According to HSE06 ΔSCF on r2SCAN+rVV10 geometries, a Si atom (bonded to N and 3 C) of intact adsorbed SiMe3(NMe2) on α-cristobalite SiO2(101) at a surface fluorine coverage of 4.9 nm⁻² (coverage 0.61 per nm²) (remark: its lab check passed, but had no case like this) has a BE(Si 2p3/2) relative to E_vac of the surface prior to adsorption (single-line experimental calibration) of 107.21 eV and a Si 2p3/2 CLS relative to the substrate component of -2.63 eV.